First-principles data

At the r2SCAN meta-GGA level, AlSb (F-43m) with Se on 6.25% of the Sb sites (1.1×10²¹ cm⁻³) (periodic array of neutral dopants, at the undoped r2SCAN+rVV10 lattice, no spin-orbit coupling) (remark: the same calculation in HSE06 missed its lab check) shows a theoretical change in the band gap (undoped host with as many electrons in jellium) of -0.016 eV.